Calculated properties

When the (110) face of iron bismuth oxide (FeBiO4) (space group #109) (d_slab = 9.7 Å) is calculated with PBEsol+DMFT, the largest paramagnetic-state d-shell local moment at long times is 3.699 μ_B and the max. instantaneous d moment is 3.838 μ_B.

We ran HSE06 on Bi2O2Se (space group #139) and found that its calculated largest energy gap near the Fermi level is 1.123 eV and its calculated electronic gap between occupied and empty levels is 1.123 eV.

When the (11-20) face of cadmium mercury sulfide (Cd2HgS3) (space group #156) (d_slab = 6.2 Å) is calculated with SCAN, the IP is 5.99 eV.

We ran rVV10 on Sb3AsS6 (space group #11) and found that its avg. interlayer spacing is 11.21 Å.